| Compound | Space group | Case | Theory | Remark | Result |
|---|---|---|---|---|---|
| CH$_2$NH(ads) → CH$_2$(ads) + NH(ads) on NiAl(100) with Al termination | - | - | rev-vdW-DF2 | - | carbon-nitrogen distance in the activated complex (bond being broken) 2.44 Å; imaginary frequency of the transition state (magnitude, rigid slab) 354 1/cm; net Bader charge of the adsorbate at the transition state -2.10 e; zero-point energy correction to the forward activation energy -0.15 eV |
| Ag$_3$Sn | Pmmn, No. 59 | D0a structure, axes b < c < a, in tension along [100], other stresses relaxed | RPBE | - | true tensile stress at 1% strain 0.52 GPa; true tensile stress at 2.5% strain 1.16 GPa; true tensile stress at 5% strain 1.82 GPa; true tensile stress at 7.5% strain 2.01 GPa; true tensile stress at 8.1% strain 2.08 GPa; true tensile stress at 8.8% strain 2.12 GPa |
| a Ge dangling bond (backed by two Si and one Ge) with added NH2 near the interface of SiO2 on relaxed Si0.25Ge0.75(001) | - | 1.4 Å into the Si0.25Ge0.75 from interface 1 | HISS | one site in one model; shallow levels aren't counted; a lower structure may be missing; the passivant also bonds to other atoms; its depth differs with its charge | charge state stable throughout the band gap of Si$_{0.25}$Ge$_{0.75}$ 0.00 e |
| GaN(10$\bar{1}$0)-supported Re_5 cluster (bare support) | - | lowest form found, unreacted with the surface | r2SCAN+rVV10 | this method missed its lab check; a larger cell may hold a lower, longer shape; rests on an intact structure that is metastable against reacting with the surface | E$_b$/n relative to isolated adatoms (positive = attractive) 2.01 eV; reaction energy for cluster(N) → cluster(N−1) + isolated adatom, all adsorbed 2.82 eV; energy to split into supported clusters of 3 and 2 atoms 3.09 eV |
| Co(0001) (clean surface) | - | ordered monolayer of the thiol C11H25NS (R-SH → RS* + ½ H2, R = 11-aminoundecyl), 5.44 molecules per nm², 2 per cell | optB88-vdW on rev-vdW-DF2 geometries | this kind of calculation missed its lab check; such changes were mostly too negative; noisy by about 0.05 eV | change in work function after coating (Δφ) -1.53 eV |
| GaAlAs2 (P-4m2) with C on 3.12% of the As sites (6.8×10²⁰ cm⁻³) | - | ordered alloy, periodic array of neutral dopants, at the undoped r2SCAN lattice, no spin-orbit coupling | r2SCAN | not checked against measurements | Fermi level depth below the valence band maximum (undoped host, rigid-band approximation, same hole concentration) 0.186 eV; density of states at the Fermi energy for a rigid-band model of the pristine host with equal hole density 5.9e+21 per eV per cm³ |
| diamond cubic silicon | Fd$\bar{3}$m, No. 227 | platinum on a lattice site complexed with tin on a lattice site (Pt$_\text{Si}$–Sn$_\text{Si}$), charge +1, spin 1/2, about Cs symmetry, nucleus: Si with 4 Si at 2.34 to 2.36 Å, 6.14 Å from the atom with the most spin, mean of 2 alike | DD-PBE0 on HSE06 geometries | the isotropic part lacks core polarization | isotropic hyperfine interaction with the ²⁹Si nucleus -18.9 MHz; anisotropic ²⁹Si hyperfine constant b (A∥ = a + 2b) -4.99 MHz |
| gaseous SnCl3 | - | name: tin trichloride | binary-encounter-Bethe (BEB) theory on G0W0 levels//ωB97X-D3(BJ) | this method missed its lab check | total electron-impact ionization cross section at the peak 14.0 Å² |
| SiO$_2$ on the {0001} faces of 4H-SiC | - | C atom (bonded to 1 C at 1.66 Å and 3 Si at 1.91 to 1.94 Å; bonded to the added C; 6.4 Å into the 4H-SiC from the interface at the Si face (0001) of 4H-SiC) at C on Si's site (charge 0; 5.8 Å into the 4H-SiC from the interface at the Si face (0001) of 4H-SiC) in a stack | HSE06 ΔSCF | atoms' shifts narrowly missed their lab check; one small model of the interface | C 1s XPS peak shift toward higher binding energy relative to the mean line inside defect-free 4H-SiC 0.63 eV |
| bare Ru(0001) | - | surface Ru atom (bonded to 9 Ru, and to Cl of the adsorbate; level with the adsorbate-free surface's top heavy atom; one of 2 alike) beside intact adsorbed PCl3, coverage 0.99 per nm² | RPBE ΔSCF on r2SCAN+rVV10 geometries | its lab check passed, but had no case like this; at best metastable, as a reacted form is lower | Ru 3d5/2 BE (vs. E$_F$, one-point calibration to experiment) 279.75 eV; XPS chemical shift of Ru 3d5/2 from the substrate component -0.25 eV |
| monoclinic hafnia | - | scandium incorporated on the hafnium sublattice complexed with interstitial hydrogen (Sc$_\text{Hf}$–H$_\text{i}$), charge 0, atom: Sc with 7 O at 2.10 to 2.21 Å and 1 H at 2.23 Å, part of the defect | HSE06 ΔSCF on r2SCAN geometries | such values missed their lab check, which had only other elements | Sc 2p core-level binding energy shift relative to substitutional Sc on the Hf site in charge state -1 0.35 eV |
| a Si dangling bond (backed by three Si) near the interface of SiO2 on Si(001) (model 3) | - | 0.8 Å into the Si from interface 2, total charge 0, reaction: Si• + NH3 → Si-NH2 + H | HSE06 + transition-state theory with a kT/h prefactor | one path at one site in one model; the bonds that change differ from those named; the released atom ends up bonded, not free; the products have a lower arrangement; not checked against measurements | log10(k$_{reverse}$ [s⁻¹]) at 125 °C, incl. ZPE 4.9; log10(k$_{reverse}$ [s⁻¹]) at 400 °C, incl. ZPE 8.4 |